Relaxed structures from a DFT study of Se on P's site next to a vacancy of In in InP (F-43m)

They can include metastable forms and reference structures, such as a clean host or a free molecule. Learned potentials proposed many of the starting structures, and made any amorphous part.

A periodic cell (In127P127Se), relaxed in HSE06:
255
Lattice="-11.8044 11.8044 11.8044 11.8044 -11.8044 11.8044 11.8044 11.8044 -11.8044" pbc="T T T"
P 13.277 10.327 -10.329
P 7.379 7.375 -7.376
P 10.329 10.328 -7.377
P 7.382 13.28 -7.376
In 8.854 8.849 -5.903
In 14.754 8.852 -5.904
In 5.903 11.802 -5.903
P 7.377 4.426 -4.427
P 13.276 4.428 -4.429
P 4.426 7.376 -4.427
P 10.329 7.376 -4.426
P 7.378 10.326 -4.428
P 13.281 10.324 -4.426
P 4.427 13.279 -4.427
P 10.331 13.275 -4.423
In 5.901 2.951 -2.953
In 11.804 2.952 -2.951
In 8.852 5.9 -2.953
In 14.753 5.903 -2.952
In 5.901 8.851 -2.952
In 11.804 8.851 -2.951
In 5.902 14.754 -2.951
In 17.708 2.955 -2.949
In 8.852 11.796 -2.948
P 7.378 1.476 -1.474
P 13.28 1.477 -1.474
P 19.183 1.476 -1.475
P 4.424 4.426 -1.476
P 10.329 4.427 -1.475
P 16.229 4.427 -1.475
P 7.378 7.377 -1.476
P 13.28 7.377 -1.474
P 4.425 10.328 -1.478
P 10.333 10.328 -1.473
P 7.376 13.277 -1.476
P 4.427 16.233 -1.477
P 1.474 19.18 -1.474
In 5.904 -0.002 0.002
In 11.809 -0.002 0.002
In 17.711 -0.001 0.001
In 2.951 2.947 -0.001
In 8.855 2.95 0.001
In 14.755 2.952 0.004
In 0 5.903 -0.001
In 5.903 5.9 -0.003
In 11.805 5.902 0.001
In 2.948 8.854 -0.004
In 8.856 8.852 -0.002
In 5.9 11.803 -0.002
In 8.847 14.746 0.009
In 2.947 14.759 -0.004
In 2.95 20.656 0
P 7.382 -1.478 1.475
P -1.474 1.475 1.479
P 4.427 1.475 1.478
P 10.33 1.473 1.476
P 16.232 1.473 1.475
P 1.476 4.425 1.475
P 7.378 4.427 1.476
P 13.277 4.425 1.48
P -1.475 7.379 1.474
P 4.426 7.377 1.471
P 10.328 7.377 1.478
P 1.473 10.333 1.47
P 7.38 10.33 1.472
P 13.282 10.324 1.48
P 4.428 13.285 1.471
P 1.473 16.233 1.473
In 20.657 -0.004 2.95
In 2.954 5.899 2.946
In -0.002 8.86 2.944
In 5.905 8.853 2.939
In 2.945 11.816 2.94
In -0.008 14.759 2.945
In 2.948 17.707 2.949
In -0.006 20.654 2.948
In 5.903 -2.95 2.953
In 11.808 -2.953 2.955
In 2.954 -0.006 2.951
In 8.852 0.001 2.955
In 14.758 0 2.957
In 0.005 2.95 2.953
In 17.708 2.949 2.953
In 5.906 2.95 2.953
In 11.799 2.951 2.956
In 8.856 5.899 2.952
In 14.756 5.902 2.952
In 11.808 8.851 2.953
In 8.855 11.804 2.951
In 5.9 14.758 2.952
P 7.378 -4.426 4.429
P 13.281 -4.427 4.43
P 4.43 -1.474 4.431
P 10.329 -1.476 4.427
P 16.234 -1.48 4.425
P 1.48 1.475 4.43
P 7.376 1.475 4.431
P 13.277 1.475 4.429
P -1.473 4.428 4.427
P 4.43 4.433 4.43
P 10.32 4.423 4.435
P 16.231 4.425 4.427
P 1.485 7.386 4.419
P 7.38 7.389 4.424
P 13.281 7.375 4.429
P -1.477 10.331 4.424
P 4.441 10.348 4.408
P 10.332 10.329 4.426
P 1.473 13.286 4.422
P 7.381 13.284 4.425
P -1.486 16.235 4.416
P 4.425 16.233 4.427
P 1.473 19.181 4.424
In 5.901 -5.901 5.904
In 11.804 -5.902 5.904
In 8.854 -2.95 5.906
In 14.754 -2.949 5.903
In 0.003 -0.005 5.905
In 5.901 0.004 5.915
In 11.798 0.003 5.906
In 2.996 2.923 5.908
In -2.947 2.95 5.907
In 8.833 2.959 5.92
In 14.754 2.951 5.904
In -5.903 5.902 5.902
In -0.006 5.935 5.892
In 5.939 5.885 5.888
In 11.803 5.9 5.903
In -2.961 8.861 5.895
In 2.95 8.896 5.86
In 8.865 8.853 5.902
In -0.003 11.811 5.894
In 5.905 11.817 5.902
In -2.953 14.756 5.897
In 2.949 14.759 5.901
In -0.007 17.705 5.895
P 1.382 4.325 7.298
P 7.378 -7.377 7.378
P 13.279 -7.38 7.378
P 4.425 -4.426 7.379
P 10.329 -4.427 7.379
P 7.379 -1.477 7.38
P 13.277 -1.473 7.378
P 4.449 1.478 7.405
P 10.321 1.479 7.379
P -4.425 4.426 7.378
P 7.352 4.417 7.408
P 13.278 4.425 7.379
P -7.377 7.378 7.378
P -1.488 7.383 7.373
P 10.329 7.375 7.38
P -4.43 10.332 7.377
P 1.485 10.337 7.369
P 7.381 10.331 7.367
P -7.379 13.28 7.378
P -1.475 13.281 7.376
P 4.426 13.284 7.378
P 10.328 13.277 7.378
Se 4.319 7.296 7.461
In -0.008 8.865 8.821
In -2.954 11.808 8.85
In 11.805 -8.855 8.853
In 8.853 -5.9 8.855
In 14.753 -5.901 8.852
In 5.898 -2.947 8.857
In 11.797 -2.944 8.855
In 2.946 0.005 8.852
In 8.831 0.02 8.859
In 14.752 0.002 8.853
In -0.002 2.913 8.908
In 11.796 2.955 8.856
In -2.951 5.897 8.858
In 8.842 5.905 8.851
In 14.754 5.903 8.852
In -5.903 8.853 8.854
In 5.939 8.868 8.87
In 11.803 8.852 8.855
In -8.853 11.804 8.853
In 2.954 11.811 8.856
In 8.856 11.804 8.857
In 5.795 3.045 8.954
P 4.208 4.597 10.161
P 10.329 -7.378 10.329
P 7.377 -4.426 10.33
P 13.276 -4.424 10.327
P 4.427 -1.47 10.33
P 10.318 -1.466 10.325
P 7.349 1.502 10.317
P 13.277 1.478 10.327
P -1.484 4.417 10.338
P 10.318 4.427 10.329
P 7.351 7.348 10.338
P -4.425 7.377 10.328
P -7.377 10.328 10.331
P -1.474 10.33 10.328
P 4.43 10.327 10.322
P 10.32 10.32 10.332
P -10.332 13.276 10.33
P 1.499 1.471 10.361
P 1.381 7.458 10.431
In 3.042 3.017 11.737
In 5.797 5.803 11.712
In 8.856 -8.853 11.806
In 5.902 -5.9 11.804
In 2.954 -2.948 11.802
In 8.851 -2.946 11.804
In 0.009 -0.001 11.809
In 5.902 0.015 11.805
In 11.796 0.005 11.8
In 8.832 2.952 11.804
In -0.003 5.846 11.843
In -5.902 5.902 11.805
In 11.796 5.899 11.8
In -2.947 8.848 11.804
In 2.996 8.848 11.832
In 8.834 8.836 11.797
In 11.799 11.799 11.804
P 7.378 -7.379 13.28
P 4.426 -4.427 13.28
P 7.375 -1.473 13.277
P -1.474 1.472 13.283
P 4.42 1.483 13.272
P 10.323 1.48 13.275
P -4.428 4.427 13.282
P 1.499 4.395 13.285
P 7.35 4.438 13.254
P -7.377 7.378 13.281
P -1.474 7.375 13.284
P 4.449 7.351 13.278
P 10.321 7.376 13.276
P 1.48 10.326 13.28
P 7.376 10.324 13.28
In 2.954 0.008 14.747
In 5.902 2.95 14.741
In 2.946 5.903 14.75
In 8.831 5.896 14.736
In 8.851 -5.899 14.753
In 5.9 -2.947 14.752
In 8.85 0.004 14.751
In 0.009 2.946 14.756
In -2.952 5.899 14.763
In 5.902 8.84 14.752
P 7.374 -4.426 16.228
P 4.424 -1.473 16.228
P 1.477 1.471 16.236
P 7.375 1.478 16.228
P -1.471 4.424 16.231
P 4.427 4.425 16.226
In 2.952 -2.95 17.705
In 0.004 -0.002 17.709
In 5.899 0.004 17.702
In -2.948 2.954 17.707
In 2.954 2.953 17.703
In 5.899 5.898 17.703
P 1.476 -1.479 19.185

A periodic cell (In127P127Se, net moment 2 μB), relaxed in HSE06:
255
Lattice="-11.8044 11.8044 11.8044 11.8044 -11.8044 11.8044 11.8044 11.8044 -11.8044" pbc="T T T"
In 8.853 11.801 -8.854
P 7.379 7.375 -7.376
P 10.329 10.328 -7.377
P 7.383 13.28 -7.375
In 8.854 8.85 -5.903
In 5.904 11.803 -5.903
P 7.378 4.425 -4.427
P 13.276 4.429 -4.429
P 4.426 7.377 -4.427
P 10.329 7.376 -4.426
P 7.378 10.326 -4.427
P 13.281 10.325 -4.426
P 4.428 13.279 -4.427
In 11.804 2.953 -2.952
In 8.853 5.9 -2.953
In 14.753 5.903 -2.952
In 5.901 8.851 -2.952
In 11.805 8.852 -2.951
In 5.903 14.755 -2.951
In 2.95 17.707 -2.952
In 17.708 2.955 -2.948
In 8.853 11.797 -2.948
P 7.38 1.474 -1.474
P 13.28 1.477 -1.474
P 19.183 1.476 -1.475
P 4.425 4.425 -1.476
P 10.329 4.427 -1.475
P 16.23 4.428 -1.474
P 7.378 7.377 -1.476
P 13.28 7.377 -1.473
P 4.425 10.329 -1.478
P 10.333 10.328 -1.472
P 7.377 13.277 -1.476
P 4.428 16.233 -1.477
P 1.474 19.18 -1.474
In 5.905 -0.002 0.002
In 11.81 -0.002 0.002
In 17.71 -0.001 0.001
In 2.952 2.947 -0.001
In 8.856 2.95 0
In 14.756 2.953 0.004
In 0 5.903 -0.002
In 5.904 5.899 -0.003
In 11.806 5.902 0.002
In 2.949 8.855 -0.004
In 8.857 8.852 -0.002
In 5.901 11.803 -0.003
In 8.848 14.746 0.01
In 2.948 14.759 -0.004
In 2.951 20.655 0
P 13.284 -1.476 1.478
P -1.474 1.475 1.479
P 4.428 1.475 1.478
P 10.33 1.473 1.477
P 16.233 1.474 1.476
P 1.476 4.425 1.474
P 7.379 4.426 1.475
P 13.278 4.425 1.48
P -1.474 7.379 1.474
P 4.426 7.377 1.471
P 10.329 7.377 1.478
P 1.474 10.333 1.47
P 7.381 10.33 1.471
P 13.283 10.323 1.481
P 4.428 13.285 1.47
P 1.473 16.233 1.473
P 1.473 22.13 1.475
In 2.954 -0.007 2.95
In 2.954 5.899 2.944
In -0.001 8.86 2.945
In 5.906 8.853 2.938
In 2.946 11.816 2.939
In -0.008 14.759 2.946
In 2.949 17.707 2.949
In -0.006 20.653 2.947
In 5.904 -2.951 2.953
In 11.808 -2.953 2.956
In 8.853 0.001 2.955
In 14.758 0.001 2.958
In 0.005 2.949 2.953
In 17.709 2.95 2.953
In 5.906 2.95 2.953
In 11.8 2.951 2.957
In -2.951 5.905 2.95
In 8.856 5.899 2.952
In 14.756 5.902 2.953
In 11.808 8.85 2.953
In 8.855 11.803 2.952
In 5.901 14.758 2.952
P 7.378 -4.426 4.429
P 13.281 -4.427 4.431
P 4.431 -1.474 4.43
P 10.329 -1.476 4.427
P 16.235 -1.479 4.426
P 1.48 1.473 4.427
P 7.376 1.475 4.431
P 13.278 1.476 4.43
P -1.469 4.428 4.429
P 4.429 4.433 4.429
P 10.32 4.423 4.435
P 16.232 4.425 4.428
P 1.486 7.386 4.419
P 7.38 7.389 4.423
P 13.28 7.374 4.43
P -1.476 10.331 4.424
P 4.443 10.348 4.407
P 10.332 10.329 4.427
P 1.474 13.286 4.422
P 7.381 13.284 4.425
P -1.487 16.235 4.416
P 4.425 16.233 4.427
P 1.473 19.181 4.424
In 5.901 -5.901 5.904
In 11.805 -5.902 5.904
In 2.951 -2.952 5.9
In 8.854 -2.95 5.906
In 14.755 -2.949 5.904
In 0.004 -0.004 5.904
In 5.902 0.003 5.915
In 11.798 0.004 5.907
In 2.993 2.922 5.906
In -2.945 2.951 5.907
In 8.833 2.958 5.92
In 14.755 2.952 5.905
In -5.901 5.902 5.903
In -0.001 5.933 5.897
In 5.937 5.888 5.888
In 11.803 5.9 5.904
In -2.958 8.86 5.896
In 2.952 8.896 5.859
In 8.865 8.853 5.903
In -0.001 11.811 5.895
In 5.906 11.818 5.902
In -2.953 14.756 5.897
In 2.949 14.759 5.901
In -0.007 17.705 5.895
P 1.393 4.327 7.306
P 7.378 -7.377 7.379
P 13.28 -7.38 7.378
P 4.426 -4.426 7.379
P 10.329 -4.427 7.38
P 7.379 -1.477 7.381
P 13.277 -1.473 7.378
P -1.473 1.471 7.381
P 4.447 1.477 7.403
P 10.321 1.48 7.38
P -4.424 4.426 7.379
P 7.351 4.419 7.407
P 13.278 4.425 7.38
P -7.377 7.378 7.378
P -1.485 7.381 7.374
P 10.329 7.375 7.381
P -4.429 10.331 7.377
P 1.486 10.336 7.37
P 7.38 10.332 7.367
P 13.28 10.325 7.381
P -7.378 13.279 7.379
P -1.474 13.281 7.376
P 4.426 13.285 7.378
P 10.329 13.278 7.379
Se 4.318 7.297 7.459
In -0.001 8.859 8.823
In 11.806 -8.855 8.854
In 8.853 -5.9 8.855
In 14.753 -5.901 8.852
In 5.899 -2.948 8.857
In 11.797 -2.944 8.855
In 2.946 0.005 8.853
In 8.83 0.021 8.86
In 14.753 0.002 8.853
In 0 2.914 8.907
In 5.792 3.045 8.947
In 11.796 2.955 8.856
In -2.949 5.897 8.859
In 8.842 5.904 8.851
In -5.901 8.853 8.854
In 5.937 8.868 8.868
In 11.803 8.852 8.856
In -8.852 11.803 8.854
In -2.951 11.805 8.85
In 2.954 11.811 8.857
In 8.856 11.804 8.856
In -5.901 14.754 8.852
P 4.205 4.594 10.162
P 10.329 -7.379 10.329
P 7.378 -4.426 10.33
P 13.276 -4.424 10.327
P 4.427 -1.471 10.33
P 10.318 -1.465 10.325
P 7.346 1.503 10.317
P 13.277 1.478 10.327
P -1.482 4.417 10.339
P 10.318 4.426 10.329
P 7.351 7.349 10.337
P -4.424 7.377 10.329
P -7.377 10.328 10.331
P -1.469 10.327 10.327
P 4.429 10.327 10.323
P 10.32 10.32 10.332
P -10.331 13.275 10.33
P 1.498 1.469 10.361
P 1.393 7.45 10.428
In 3.037 3.016 11.739
In 5.792 5.809 11.711
In 8.856 -8.854 11.806
In 5.903 -5.9 11.806
In 2.955 -2.948 11.803
In 8.852 -2.946 11.804
In 0.009 -0.003 11.811
In 5.902 0.015 11.805
In 11.796 0.005 11.801
In 8.83 2.952 11.804
In 0.001 5.848 11.842
In -5.901 5.902 11.805
In 11.796 5.899 11.801
In -2.945 8.848 11.805
In 2.993 8.849 11.833
In 8.833 8.836 11.797
In 11.8 11.799 11.804
P 7.38 -7.379 13.281
P 4.426 -4.428 13.281
P 7.376 -1.473 13.278
P -1.473 1.471 13.284
P 4.42 1.483 13.272
P 10.322 1.48 13.275
P -4.427 4.427 13.283
P 1.498 4.395 13.286
P 7.346 4.439 13.252
P -7.376 7.378 13.281
P -1.472 7.374 13.285
P 4.447 7.353 13.279
P 10.321 7.375 13.276
P -4.421 10.326 13.28
P 7.376 10.325 13.28
In 2.955 0.008 14.747
In 5.902 2.95 14.741
In 8.83 5.896 14.735
In 5.9 -2.947 14.753
In 8.85 0.004 14.752
In 0.009 2.945 14.758
In -2.951 5.899 14.763
In 2.946 5.903 14.751
In 5.902 8.841 14.752
P 7.376 -4.426 16.229
P 4.425 -1.474 16.229
P 1.478 1.47 16.237
P 7.376 1.478 16.229
P -1.471 4.424 16.232
P 4.427 4.425 16.227
In 2.953 -2.95 17.706
In 0.004 -0.002 17.71
In 5.9 0.003 17.703
In -2.948 2.954 17.708
In 2.955 2.953 17.704
In 5.899 5.898 17.703

A periodic cell (In127P127Se, charge -1, net moment 1 μB), relaxed in r2SCAN:
255
Lattice="-11.8135 11.8135 11.8135 11.8135 -11.8135 11.8135 11.8135 11.8135 -11.8135" pbc="T T T"
In 11.813 8.863 -8.864
P 10.336 10.339 -7.385
P 7.385 13.293 -7.383
In 8.856 8.864 -5.907
In 14.754 8.863 -5.911
In 5.906 11.816 -5.905
P 10.334 7.382 -4.434
P 7.385 10.342 -4.428
P 4.431 13.294 -4.428
In 8.858 5.906 -2.954
In 14.759 5.904 -2.954
In 5.904 8.863 -2.957
In 11.807 8.862 -2.955
In 8.852 11.83 -2.942
In 5.906 14.768 -2.936
In 2.979 17.712 -2.932
P 4.423 4.43 -1.486
P 10.336 4.428 -1.479
P 16.242 4.43 -1.48
P 7.382 7.385 -1.479
P 13.287 7.385 -1.478
P 4.429 10.338 -1.479
P 10.333 10.337 -1.481
P 1.478 13.293 -1.478
P 7.392 13.306 -1.462
P 1.484 19.197 -1.474
P 4.462 16.259 -1.444
In 2.954 2.949 -0.005
In 8.861 2.947 0
In 14.764 2.95 -0.003
In 5.902 5.908 -0.006
In 11.81 5.906 -0.001
In 2.951 8.863 -0.005
In 8.855 8.867 0.001
In 0.003 11.815 -0.003
In 5.904 11.829 -0.006
In 11.801 11.823 -0.001
In 2.971 14.767 -0.006
In 0.006 17.718 0
P 10.316 13.297 1.448
P 13.284 -1.479 1.48
P 19.195 -1.475 1.474
P 4.434 1.47 1.47
P 10.335 1.47 1.474
P 16.242 1.477 1.476
P 1.476 4.428 1.473
P 7.381 4.43 1.472
P 13.289 4.43 1.476
P 4.427 7.384 1.473
P 10.335 7.385 1.476
P 1.475 10.337 1.476
P 7.381 10.344 1.474
P -1.477 13.291 1.476
P 4.434 13.296 1.481
P 1.484 16.244 1.474
In 5.987 14.837 2.842
In 14.759 -0.007 2.948
In 11.81 2.948 2.949
In 5.903 2.954 2.95
In 5.907 8.866 2.948
In 2.96 11.821 2.947
In 8.864 11.831 2.949
In 0.006 14.769 2.949
In 2.952 0 2.95
In 8.857 -0.012 2.954
In 20.671 0.002 2.952
In -0.003 2.955 2.954
In 17.718 2.953 2.954
In -2.955 5.907 2.956
In 2.95 5.909 2.952
In 8.858 5.908 2.953
In 14.767 5.905 2.955
In -0.001 8.861 2.954
In 11.814 8.862 2.954
In -2.952 11.813 2.954
In -2.955 17.721 2.953
In 2.967 17.722 2.954
P 13.287 -4.401 4.402
P 19.195 -4.429 4.428
P 4.429 -1.476 4.435
P 10.352 -1.494 4.401
P 16.246 -1.472 4.428
P 1.476 1.477 4.429
P 7.384 1.48 4.425
P 13.289 1.477 4.429
P -1.479 4.43 4.432
P 4.426 4.43 4.429
P 10.339 4.432 4.429
P 16.244 4.431 4.432
P -4.432 7.384 4.433
P 1.472 7.381 4.431
P 7.38 7.385 4.428
P 13.293 7.385 4.432
P -1.479 10.335 4.432
P 4.424 10.333 4.428
P 10.334 10.338 4.426
P -4.432 13.287 4.432
P 1.477 13.29 4.428
P 7.354 13.292 4.402
P -1.478 16.24 4.429
P 4.448 16.227 4.4
P 1.473 19.196 4.425
In 14.761 -2.954 5.892
In 8.871 -2.91 5.917
In -0.008 0.008 5.911
In 5.902 0.013 5.903
In 11.806 -0.013 5.889
In -2.958 2.958 5.917
In 2.944 2.961 5.911
In 8.86 2.954 5.904
In 14.765 2.951 5.909
In -5.904 5.904 5.917
In -0.007 5.91 5.917
In 5.902 5.91 5.907
In 11.82 5.905 5.911
In -2.952 8.857 5.917
In 2.949 8.86 5.908
In 8.861 8.862 5.904
In -5.906 11.808 5.914
In 0.001 11.814 5.908
In 5.906 11.818 5.891
In -2.952 14.76 5.91
In 2.967 14.774 5.888
In 8.825 14.771 5.86
In -0.001 17.719 5.904
In 5.864 17.707 5.916
P 4.419 -4.419 7.386
P 10.329 -4.425 7.372
P 16.242 -4.427 7.377
P 1.472 -1.473 7.383
P 7.371 -1.465 7.387
P 13.289 -1.476 7.377
P -1.477 1.483 7.39
P 4.425 1.482 7.383
P 10.34 1.475 7.376
P -4.43 4.432 7.394
P 1.468 4.429 7.39
P 7.384 4.432 7.381
P 13.3 4.435 7.392
P -7.376 7.386 7.394
P -1.481 7.382 7.394
P 4.423 7.381 7.387
P 10.338 7.384 7.383
P -4.434 10.329 7.394
P 1.472 10.335 7.385
P 7.379 10.338 7.377
P -1.482 13.28 7.392
P 4.428 13.29 7.377
P -4.432 16.241 7.383
P 1.479 16.24 7.375
In 8.858 -5.906 8.849
In 14.759 -5.905 8.845
In 8.857 11.819 8.847
In 5.904 -2.952 8.864
In 11.811 -2.951 8.85
In 2.947 0.006 8.862
In 8.862 0.008 8.86
In 14.765 0 8.856
In -0.022 2.974 8.887
In 5.904 2.959 8.859
In 11.817 2.952 8.856
In -2.951 5.902 8.893
In 2.935 5.913 8.872
In 8.86 5.908 8.86
In -5.882 8.834 8.894
In -0.002 8.86 8.877
In 5.903 8.862 8.857
In 11.819 8.859 8.861
In -8.855 11.807 8.863
In -2.947 11.789 8.88
In 2.952 11.815 8.856
In -5.907 14.761 8.86
In 0.001 14.764 8.856
In 5.904 14.769 8.851
P 10.334 -7.382 10.33
P 7.384 -4.431 10.333
P 13.286 -4.43 10.33
P 4.427 -1.474 10.336
P 10.336 -1.475 10.334
P 1.473 1.479 10.336
P 7.381 1.48 10.336
P 4.429 4.433 10.334
P 10.339 4.43 10.335
P 7.381 7.384 10.335
P -7.378 10.331 10.34
P 4.428 10.337 10.335
P 10.336 10.342 10.329
P -4.431 13.283 10.339
P 1.474 13.289 10.335
P 7.382 13.293 10.33
P -1.482 4.433 10.37
P -4.418 7.371 10.378
P 1.458 7.374 10.352
P -1.492 10.307 10.367
In 8.86 -8.86 11.809
In 5.905 -5.908 11.812
In 11.812 -5.908 11.809
In 2.95 -2.951 11.814
In 8.86 -2.953 11.812
In 5.904 0.003 11.814
In 2.942 2.964 11.813
In 8.86 2.956 11.813
In 5.899 5.911 11.815
In -8.836 8.841 11.824
In 2.937 8.862 11.808
In 8.858 8.863 11.809
In -11.81 11.812 11.809
In -5.889 11.79 11.823
In -0.001 11.798 11.808
In 5.903 11.815 11.808
In -3.04 3.043 11.888
In -5.781 5.811 11.914
In -0.091 5.989 11.887
In -2.859 8.737 11.911
P 10.338 -10.338 13.287
P 7.383 -7.384 13.289
P 4.429 -4.43 13.289
P 10.336 -4.431 13.289
P 1.472 -1.474 13.286
P 7.382 -1.477 13.289
P 4.426 1.48 13.286
P 1.468 4.448 13.263
P 7.381 4.431 13.289
P -7.354 7.354 13.283
P 4.421 7.384 13.288
P 10.336 7.384 13.286
P -10.33 10.331 13.284
P -4.401 10.309 13.283
P -4.233 4.578 13.491
P -1.623 7.191 13.488
In -0.012 2.962 14.713
In -0.068 8.783 14.658
In -5.924 8.878 14.744
In 5.906 -2.953 14.769
In 2.948 0.004 14.763
In 5.904 2.952 14.767
In 2.934 5.901 14.763
In 5.899 8.858 14.761
P 4.426 -1.474 16.244
P 1.464 1.488 16.23
P -1.45 4.399 16.244
P 4.428 4.432 16.239
Se -4.329 7.283 16.159
In 2.959 -2.956 17.728
In -0.004 0.006 17.711
In 2.945 2.957 17.711
In -0.01 5.941 17.671
In 5.904 5.905 17.718
P 1.475 -1.471 19.193
P -1.489 1.492 19.175
P 4.423 1.478 19.193
P -4.435 4.436 19.185
P 1.458 4.442 19.173
In -0.006 2.958 20.656
P 1.472 1.48 22.139
